Calculated properties

crystal, space group, system, functional, remark, result, experimental value
dolomite-type SrB₂SnO₆, #148, +3% biaxial strain in the (0001) plane, DFT (PBE), -, strain along the (0001) plane normal -3.379 %, -
anti-NiAs-type niobium nitride, -, -, MACE-MPA-0 (machine-learned potential), -, formation enthalpy -1.11 eV/atom, NbN (hexagonal): formation enthalpy -56.8 kcal/mol
chromium nitride, #139, -1.5% biaxial strain in the (001) plane, r2SCAN meta-GGA, -, DOS near E_F (about ±0.4 eV) 0.215 states/eV per atom; maximum site-projected spin moment 2.542 Bohr magnetons, "unstrained CrN (NaCl type): ordered moment 2.4 μB (for Cr, low temperature, neutron diffraction)"
Lu₃CuS₃Te₂, #189, -, PET-OMAD-S (machine-learned potential), without LO-TO splitting, maximum zone-center phonon frequency (no LO-TO splitting) 376 1/cm, -
Ni4GeSi3, Pm, at 16 GPa, r2SCAN meta-GGA, -, theoretical bandgap 0.00 eV, -
CZTSe, #39, -, DFT (PBE), -, DOS near E_F (about ±0.4 eV) 0.329 states/eV per atom; energy per atom referenced to the I4̄ atomic arrangement 55.11 meV/atom, -
BST50, #25, "+2.25% uniaxial strain along [100], other dimensions held", vdW-DF-cx, -, theoretical bandgap 1.78 eV, "Ba0.5Sr0.5TiO3 (alloy, Pm-3m): optical gap 3.05 eV (film, spin-coated at 5500 rpm on Si(100), annealed 850 C, reflectance Tauc plot)"
h-TiAl₂, -, "+2% uniaxial strain along [010], other dimensions held", PET-OMAD-S (machine-learned potential), -, lowest optical-branch frequency at the BZ center (negative for an imaginary mode) 206.0 1/cm, -
Mg₂Mn₃AlSe₈, #166, -, DFT (PBEsol), -, net magnetization 0.85 μ_B/atom, -
FeBN2, P-6m2, -, DFT (PBE), -, DOS at the Fermi level 0.432 states/eV per atom; mean Fermi velocity ⟨v_F⟩ 3.118 10⁵ m/s, -
SrAl2TiO6, I-42m, -, PBE+U, -, theoretical smallest valence-to-conduction band gap at the same k-point 1.871 eV, -
Cd₅ZnS₃Se₃, #156, -, r2SCAN meta-GGA, -, θ_D from the mean sound velocity 209.6 K, -
PtAl2, I4/mmm, -2% biaxial strain in the (001) plane, PW91, -, lowest optical-branch frequency at the BZ center (negative for an imaginary mode) 166.4 1/cm, -
In₂GaP₃, #156, +1.5% uniaxial strain along [0001], GLLB-SC, -, theoretical bandgap 1.25 eV, -
α-gallium phosphate, -, +3% shear strain between [1-100] and [0001], DFT (PBE), -, mean nearest-neighbour distance 1.595 Å; min. Ga–1NN distance 1.837 Å; first-shell Ga bond distance (max.) 1.851 Å, -
GeSi3, P-4m2, -, revTPSS, -, average volume per atom 20.8 Å³ per atom, -
Hg2SSe, R3m, on the lattice of Cd2SSe, PET-OMAD-S (machine-learned potential), -, G_Hill 12.41 GPa; E_Hill 34.83 GPa; elastic tensor component C11 82.31 GPa; elastic tensor component C12 50.40 GPa; elastic tensor component C13 46.07 GPa; elastic tensor component C33 89.98 GPa, -
AuGaCl₄, #12, -, PBE+D3(BJ), -, theoretical bandgap 1.00 eV, -
CsKSnCl₆, #216, -, rev-vdW-DF2, -, electron band mass 0.46 m0, -
ZnHgSeTe, #160, -, rSCAN, -, average volume per atom 29.0 Å³ per atom, -
Cr11MnP6, Imm2, -, DFT (PBE), -, average volume per atom 11.7 Å³ per atom, -
sodium tetrasulfide, #164, -, vdW-DF-C09, doubtful: it includes the strain energy of another functional's geometry, formation enthalpy -0.06 eV/atom, NaS2 (I-42d): formation enthalpy -49.2 kcal/mol (298 K)
TaNbC₂, #166, -, DFT-LDA, -, DOS near E_F (about ±0.2 eV) 0.352 states/eV per atom; mean Fermi velocity ⟨v_F⟩ 7.272 10⁵ m/s, -
KInOS, #25, -, DFT (PBE), -, theoretical bandgap 0.19 eV, -